At the SevenNet-l3i5 (machine-learned potential) level, Nb2Mo2AlC3 (space group P63/mmc) shows a formation enthalpy of -0.37 eV/atom.
At the HSE06 hybrid DFT level, ZrAgAl (space group No. 187) (remark: doubtful: it includes the strain energy of another functional's geometry) shows a formation enthalpy of -0.33 eV/atom.
According to DFT (PBEsol), cubic CaZrF6 (space group No. 225) has a formation enthalpy of -3.85 eV/atom.
At the optPBE-vdW level, Ta4Pt4Si3Ge (space group Pm) (remark: doubtful: it includes the strain energy of another functional's geometry) shows a formation enthalpy of -0.55 eV/atom.
According to SOGGA, CeY3Rh4P4 (space group No. 5) (remark: doubtful: it includes the strain energy of another functional's geometry) has a formation enthalpy of -1.28 eV/atom.
At the HSE06 hybrid DFT level, AuSn2Sb (space group No. 166) (remark: doubtful: it includes the strain energy of another functional's geometry) shows a formation enthalpy of -0.01 eV/atom.
At the SevenNet-l3i5 (machine-learned potential) level, Ge3N4 (space group P31c) shows a formation enthalpy of -0.09 eV/atom. In experiments on Ge3N4 (phase not stated), the formation enthalpy is -63 kJ/mol.
At the LAK level, Ag4TeSe2S3 (space group No. 12) shows a formation enthalpy of -0.06 eV/atom.
According to r2SCAN+D3(BJ), Ti8ZnSb2 (space group No. 12) (remark: doubtful: it includes the strain energy of another functional's geometry) has a formation enthalpy of -0.29 eV/atom.
According to rSCAN, K2Na2OBr2 (space group No. 139) (remark: doubtful: it includes the strain energy of another functional's geometry) has a formation enthalpy of -1.60 eV/atom.
At the HSE06 hybrid DFT level, Ga4Si2TeSe (space group No. 82) shows a formation enthalpy of -0.25 eV/atom.
According to HSE06 hybrid DFT, Cs4CrSe2S2 (space group No. 5) has a formation enthalpy of -1.07 eV/atom.
At the HSE06 hybrid DFT level, SrPtZn (space group Pnma) (remark: doubtful: it includes the strain energy of another functional's geometry) shows a formation enthalpy of -0.75 eV/atom.
At the r2SCAN+SOC level, Ca3La2 (space group No. 166) (remark: doubtful: it includes the strain energy of another functional's geometry) shows a formation enthalpy of 0.02 eV/atom.
According to PET-OMat-S (machine-learned potential), ZrIr2Zn (space group No. 225) has a formation enthalpy of -0.66 eV/atom.
According to HSE06 hybrid DFT, Cs2GeSeTe (space group No. 11) (remark: doubtful: it includes the strain energy of another functional's geometry) has a formation enthalpy of -0.81 eV/atom.